* Li4AuCuSb2 (R3m), (11-20) surface, 11.3 Å film: optB88-vdW (remark: doubtful: it includes the strain energy of another functional's geometry) E_surf 0.57 J/m²
* In2PAs (R-3m), (11-20) surface, 7.8 Å film: MS2 (remark: doubtful: it includes the strain energy of another functional's geometry) E_surf 0.63 J/m²
* A15 Nb3Al, neutral Al monovacancy (V_Al), periodic cell with 32 atoms: SCAN mean density of states in a window of roughly ±0.4 eV centred on EF 1.218 states/eV per atom
* GaBSb2(11-20) surface (R3m), 6.1-Å-thick slab: GGA-PBE mean nearest-neighbour (NN) spacing 2.260 Å, z_max − z_min of the slab's atomic positions 4.755 Å, min. internuclear distance 1.729 Å
* bcc Fe (Im-3m), (110) surface, 9.9 Å film: GGA-PBE (remark: doubtful: it includes the strain energy of another functional's geometry) E_surf 2.48 J/m²; vs measured: Fe (α (bcc), Im-3m): mean surface energy 2.2 J/m²
* BaTaS3 (P63/mmc), Nb replacing Ta (Nb_Ta), 16.7% Nb substitution: r²SCAN a 6.922 Å, lattice constant c 5.702 Å, mean dopant–neighbour distance over the 6 closest atoms 2.501 Å, relative change in volume per atom 0.018 %
* Ge3Si3N8 (Cc), B replacing Ge (B_Ge) (site 1 of 3), site fraction 1/6: LDA (remark: doubtful) total spin moment ms of the cell 0.430 Bohr magnetons, maximum local spin moment 0.075 Bohr magnetons
* InGaN2 (P3m1): GFN1-xTB (tight binding) mean atomic volume 15.0 Å³/atom